iron nickel selenide (FeNiSe2) (space group P-3m1, trigonal), (11-20) face, 5.4 Å film | optB86b-vdW (remark: doubtful) | workfunction: 5.00 eV
InGaSeTe (space group R3m, rhombohedral), nanosheet, 2 layers | PBE+D3(BJ) (remark: doubtful) | electron affinity (EA): 4.57 eV